First-principles data

Crystal & Symmetry & Case & Functional & Remark & Result \\
\hline
a free-standing (101) film of 8 cation layers cut from polar orthorhombic (Pca21) HfO2 & - & polar axis c, with 2 × (F⁻ added on the positive face and O replaced by F on the negative face) per 36 Å² cell & HSE06 on r2SCAN+rVV10 geometries & not checked against measurements; includes the effect of the field from its faces' net charge; it may have no barrier to the lower form; only metastable & slab excess energy over the bulk crystal and isolated HF and H2O at 0 K, divided by the combined area of both faces 0.820 J m⁻²; ΔE vs. bulk m-phase (P21/c) and free HF and H2O at 0 K 305.4 meV per cation; total-energy change from the pristine slab per charge pair introduced at the surfaces, with HF as reactant and H2O as product (negative = exothermic) -2.505 eV \\
fluorinated anatase TiO2(101) surface bearing 10.3 F per nm² & - & ligand transfer F* + TiCl4 → Cl* + TiFCl3, which hands Cl to a top Ti atom (originally bonded to 4 O and 2 F), surface unit cell of 1.16 nm² & transition-state theory on RPBE//r2SCAN+rVV10 & r2SCAN+rVV10 missed its lab check on barriers; a lower path may exist & log10 of the pseudo-first-order rate constant in s⁻¹ per free site, from the gas at 1 Torr and 150 °C -17.7; log10 of the pseudo-first-order rate constant in s⁻¹ per free site, from the gas at 1 Torr and 250 °C -14.2; log10 of the pseudo-first-order rate constant in s⁻¹ per free site, from the gas at 1 Torr and 350 °C -11.7 \\
N(CH3)3* -> CH3N(CH2)CH3* + H* on γ-TiAl(110) with Al termination & - & - & r2SCAN+rVV10//rev-vdW-DF2 & the same calculation in rev-vdW-DF2 missed its lab check; the slab's lower magnetic state isn't used & activation energy from the adsorbed reactant 1.67 eV; saddle-point energy with respect to the gaseous reactant 0.52 eV \\
Ag & Fm-3m & kink in a step parallel to the [011] direction on the (100) facet, non-reconstructed (29 -5 3) vicinal model, 11.5 Å between kinks, 10.4 Å terraces & DFT (PBEsol) & the same calculation in r2SCAN+rVV10 missed its lab check; not converged with the slab's thickness or the k-mesh & kink creation energy 104 meV; mean thermal kink spacing x_0 (independent-kink estimate, 25 °C) 8.6 nm; mean thermal kink spacing x_0 (independent-kink estimate, 200 °C) 2.1 nm; mean thermal kink spacing x_0 (independent-kink estimate, 400 °C) 1.2 nm \\
Si dangling-bond centre with three Si neighbours near the interface of SiO2 and Si0.75Ge0.25(001) strained to Si & - & 0.8 Å into the Si0.75Ge0.25 from interface 2, total charge 0, reaction: Si• + HF → Si-F + H & r2SCAN + harmonic transition-state theory & one path at one site in one model; the released atom ends up bonded, not free; the products have a lower arrangement; only H's modes are counted; no tunnelling; not checked against measurements & KIE (k_H/k_D) of the reverse reaction at 125 °C 2.0; KIE (k_H/k_D) of the reverse reaction at 400 °C 1.6 \\
bare (100) face of TiN & - & reaction [C2H5O]* + Ru(dmbd)(CO)3 → [C2H5O]Ru(dmbd)(CO)2* + CO (Ru(dmbd)(CO)3 = tricarbonyl(2,3-dimethylbutadiene)ruthenium) at a full inhibitor layer of ethanol (bound by EtOH → C2H5O* + ½ H2; 6.7 per nm²), less one molecule per cell,, 1.78 nm² surface unit cell & r2SCAN+rVV10 & an unconfirmed saddle & r‡(Ru–O) for the reacting atoms 3.06 Å; r‡(Ru–C) for the reacting atoms 2.82 Å \\
TMA on the clean Pt(111) surface & - & coverage 0.94 per nm², reacted: split into AlCH3 (on Pt) and 2 × CH3 (on Pt), 2 Al-C bonds opened & r2SCAN+rVV10 & this method missed its lab check; counts from the monomer, though the vapour can be largely dimers; other products may be lower & reactive adsorption energy relative to the gas-phase molecule (negative = exothermic) -3.87 eV \\
a (001) superlattice of perovskite SrTiO3 and BaTiO3 & - & 1 and 1 cation planes in turn, stress-free, space group Cm, pseudocubic axes a ≤ b & DFT-LDA & not checked against measurements & lattice constant a 3.903 Å; b 3.903 Å; c-axis lattice constant 3.897 Å; unit-cell volume per formula unit (V/Z) 59.37 Å3; mean octahedron–anion–octahedron bond angle 175.8 degrees \\
reaction 5/4 [Al(N(CH3)2)3]2(g) + NiCp(NO)(g) + 1/10 H2(g) → NiAl(s) + 1/2 Al(N(CH3)2)3(g) + AlCp(g) + 3/5 HN(CH3)2(g) + 27/5 CH3NCH2(g) + NH3(g) + H2O(g) & - & - & RPBE//rev-vdW-DF2 & this method missed its lab check, putting depositions too far uphill & electronic energy of reaction 3.75 eV; Gibbs free energy of reaction at 200 °C and 1 bar partial pressure of each gas -2.61 eV; Gibbs free energy of reaction at 300 °C and 1 bar partial pressure of each gas -3.81 eV; Gibbs free energy of reaction at 400 °C and 1 bar partial pressure of each gas -5.01 eV \\
amorphous mixed oxide of indium, gallium and zinc in the atomic proportions 2:1:1 & - & O atom (bonded to 2 Ga and 1 Zn; 3.44 Å from the defect) at interstitial H (charge +1; as a hydroxyl; nearest metals Zn at 2.3 Å, Zn at 2.3 Å, In at 2.6 Å, Ga at 2.8 Å and In at 3.0 Å) & r2SCAN meta-GGA & such values missed their lab check; a learned potential made the glass & ¹⁷O NMR quadrupolar coupling parameter C_Q 4.13 MHz; asymmetry parameter η of the electric field gradient tensor 0.31 \\
gas-phase reaction Si(NEtMe)4 → SiH(NEtMe)3 + MeN=CHMe & - & - & transition-state theory on r2SCAN-D4//PBE0-D3(BJ) & not checked against measurements & log10 of the high-pressure-limit unimolecular rate constant k∞ in s⁻¹ at 200 °C -20.1; log10 of the high-pressure-limit unimolecular rate constant k∞ in s⁻¹ at 300 °C -14.3; log10 of the high-pressure-limit unimolecular rate constant k∞ in s⁻¹ at 400 °C -10.2 \\
Mo & Im-3m & Ca replacing Mo at the peak of the γ-surface path for a 1/2[11-1] displacement on (112) & RPBE on r2SCAN geometries & not checked against measurements; the reference site may not be converged & segregation energy at the site closest to the fault plane (negative = bound) -0.904 eV \\
regular O site near the interface between amorphous InGaZnO4 and amorphous Al2O3 on top of it & - & 3.2 Å into the amorphous Al2O3 from interface 1, total charge +1, reaction: O-H → H on another O, sought towards the channel's middle & HISS & one path at one site in one model; the products have a lower arrangement; not checked against measurements & reverse energy barrier 0.74 eV; energy change of the reaction (products minus reactants) 0.06 eV \\
gaseous Ru(acac)3 & - & name: tris(acetylacetonato)ruthenium & PBE0-D3(BJ)//ωB97X-D3(BJ) & not checked against measurements & vertical ionization energy 6.54 eV; adiabatic IE 6.34 eV; vertical first electron affinity 1.33 eV; adiabatic electron affinity (AEA) 1.55 eV; anion VDE 1.67 eV \\
a-InGaZnO4 & - & Zn atom (with a share of the trapped electrons; neighbours O at 1.97, 1.98 and 2.09 Å; nearest metal In at 2.58 Å; 1.84 Å from the defect) at an O vacancy (charge 0; the missing O was bonded to 2 In and 2 Zn; nearest metals In at 1.7 Å, Zn at 1.8 Å, In at 2.4 Å, Ga at 3.0 Å and Zn at 3.5 Å) & LAK on r2SCAN geometries & such values missed their lab check; a learned potential made the glass; includes a lasting rearrangement of the glass & C_Q(⁶⁷Zn) 13.5 MHz; asymmetry parameter η of the electric field gradient tensor 0.82 \\
HF2⁻-mediated Ge–O bond scission in the GeO2 model cluster Ge(OH)F2-OGe(OH)3 in water & - & 3 extra explicit H2O, [etchant] = 1 M, associative pathway & ωB97M-V/SMD//B3LYP-D4 & this method missed its lab check & electronic energy of adduct INT3 minus the sum of the electronic energies of the isolated reactants -140.8 kJ mol⁻¹; TS4 electronic energy relative to infinitely separated reactants (Ge-O bond scission) -114.8 kJ mol⁻¹; electronic energy of the exit-channel complex relative to the separated-reactant asymptote -145.8 kJ mol⁻¹ \\
aqueous-phase scission of the Si-C linkage by HF in the Si(CH3)3-CH3 cluster representing a low-κ SiCOH dielectric & - & 3 additional explicit water molecules, 1 M etchant, direct pathway without adduct formation & DLPNO-CCSD(T)/CBS//B3LYP-D4 plus ωB97M-V/SMD solvation & this method missed its lab check & ΔG‡(25 °C, largest rise from reactants or any earlier minimum) 173.4 kJ mol⁻¹; common logarithm of the transition-state theory (TST) rate per bond per second in 1 molar etchant at 25 °C -17.6 \\
gas-phase ion-pair formation e⁻ + CF3CH=CHCF3 → CF3CHCH⁻ + CF3⁺ + e⁻ & - & parent molecule: (E)-1,1,1,4,4,4-hexafluoro-2-butene & r2SCAN-D4//ωB97X-D3(BJ) & not checked against measurements & thermodynamic energy threshold E_thr at 0 K 12.00 eV \\
(101)-oriented α-cristobalite SiO2 with 4.9 single surface silanol groups per square nanometer & - & etch step (*O)3Sn(OH) + HCl(g) → (*O)3SnCl + H2O(g) (HCl replacing OH; Sn in place of the reacting Si atom), 1.63 nm² supercell & HSE06-D3(BJ)//r2SCAN+rVV10 with a ωB97M-V cluster correction & r2SCAN+rVV10 missed its lab check on barriers; a higher saddle may lie on the way; the saddle covers only a later part of the step; the saddle covers only part of the step & E_a,rev (from adsorbed products) 0.22 eV \\
gas-phase reaction Ni(Me-amd)2 → Ni(CH3NC(CH3)NCH2) + HMe-amd & - & HMe-amd: N,N'-dimethylacetamidine, Me-amd: N,N'-dimethylacetamidinate & optB88-vdW//PBE0-D3(BJ) & the same calculation in ωB97M-V missed its lab check on main-group barriers; the saddle lies below the separated products; a bond opens before this saddle, over an unknown barrier & activation enthalpy ΔH‡ at 298 K, one step 189.2 kJ mol⁻¹ \\
ordered Hf0.5Zr0.5O2 & Pc & H–F defect pair (H_i–F_O), polar orthorhombic phase, Hf and Zr in alternate (001) planes, charge -2, at a 3-fold site of O, C1 symmetry, atom: the defect's F, with 1 Hf, 1 H, 2 Zr and 4 O as neighbours & r2SCAN meta-GGA & - & ω_E (stiffest axis, all other atoms clamped) 420 cm⁻¹; single-atom vibrational frequency along the axis of intermediate stiffness with all other atoms frozen 352 cm⁻¹; Einstein wavenumber along the softest principal axis (all other atoms fixed) 268 cm⁻¹ \\
reaction between adsorbed acetylacetonate and adsorbed atomic oxygen forming CH3C(O)CC(CH3)O* and OH* on Ir(111) & - & acac: acetylacetonate & harmonic transition-state theory on rev-vdW-DF2 & this method missed its lab check on barriers & log10 of the forward reaction rate per site in s⁻¹ at unit coverages and 200 °C 5.7; log10 of the forward reaction rate per site in s⁻¹ at unit coverages and 300 °C 7.0; log10 of the forward reaction rate per site in s⁻¹ at unit coverages and 400 °C 8.0; log10 k_b (s⁻¹ per site, unit coverages) at 300 °C 5.0 \\
clean W(110) surface & - & surface W atom (bonded to H and 10 W, and to S of the adsorbate; 0.1 Å above the adsorbate-free surface's top heavy atom) beside the adsorbed product of the step EtSH → SEt* + H* (EtSH dissociates at a bond to H), 0.88 nm⁻² coverage & r2SCAN+rVV10 & the product may have lower forms & d_W-H 2.00 Å; minimum W–W bond length 2.74 Å; largest bonded W–W distance 3.22 Å; W–S bond length to the adsorbate 2.42 Å \\
RuO4 on unpassivated C54-TiSi2(001) & - & non-dissociative adsorption, θ = 0.64 nm⁻² & r2SCAN+rVV10 & partly dissociated, with a bond stretched by over 18%; the thin slab distorts; the surface is metastable, as it has a lower form; at best metastable, as a reacted form is lower in r2SCAN+rVV10; a bond of the surface opens; some Bader basins are ill defined & Bader charge on the adsorbate (net, positive for electron loss) -4.30 e \\
entrance complex for the RuF4 + HF abstraction channel of the gas-phase H + RuF5 reaction & - & quintet & PW6B95-D3(BJ)//ωB97X-D3(BJ) (ωB97X-V for some structures) & not checked against measurements & H − H(separated reactants) at 298 K -35.4 kJ mol⁻¹ \\
H in the Σ = 5 (310) symmetric tilt boundary of fcc Cu, tilt axis [001] & - & interstitial occupancy, solute areal density of 4.95×10¹⁴ cm⁻² & LAK + Landauer transport & the same calculation in r2SCAN missed its lab check on pure metals' clean boundaries; may not be converged & solute-induced increase in specific grain boundary resistance 0.123 fΩ m²; areal resistance 0.280 fΩ m²; electron reflection coefficient R (mean) 24.2 %; areal Landauer conductance 0.8649 ×10¹⁵ S/m² \\
Al(NMe2)3 adsorbed on bare Co(0001) & - & non-dissociative adsorption, θ = 0.68 nm⁻² & vdW-DF2 & the same calculation in r2SCAN+rVV10 missed its lab check; counts from the monomer, though the vapour can be largely dimers & energy of adsorption, negative when adsorption is favorable -1.18 eV \\
gas-phase abstraction Si(CH3)3(N(CH3)2) + CH3 → Si(CH2)(CH3)2(N(CH3)2) + CH4 & - & - & ωB97X-D3(BJ) & - & internuclear separation of the reacting C–H bond in the first reactant 1.10 Å; Mayer bond order (MBO) of the reactive C–H bond in the first reactant 0.92; Hirshfeld charge of the reaction-site C atom in the first reactant -0.24 e \\
diamond cubic Si & Fd-3m & Pd on Si's site & HSE06 hybrid DFT & - & ZPL position for hole capture by a center of charge -1 0.89 eV \\
an extra Be atom in amorphous SiO2 & - & charge +1, mean over cells' lowest sites & r2SCAN meta-GGA & a learned potential made the glass; charge or spin leaves the guest in some cells & Bader partial charge of beryllium 1.77 e; M_tot 1 μ_B \\
zinc-blende AlP & - & Co incorporated on the Al sublattice, net charge: -1, number of unpaired electrons: 3 & DFT (PBEsol) & - & Co self-force constant (same in all directions) 10.7 eV/Å² \\
B/P co-doped amorphous silica (3 B and 2 P per 14 Si, Si28B6P4O75 supercell) & - & one Ar atom, at one cell's bottleneck, in a ring of 5 Si, 3 B, 2 P and 10 O atoms, centred 1.95 Å from the nearest atom of the undisturbed glass, closest contact Ar to B 2.56 Å & r2SCAN+rVV10 & the glass is a bond-switching model & jump length across the barrier 4.4 Å; maximum net host-atom displacement Δr_max for the jump 0.9 Å; single-hop migration barrier from the shallower site (coarser settings) 0.53 eV; saddle-point energy of that single hop relative to its lower-energy endpoint (lower-precision settings) 0.94 eV \\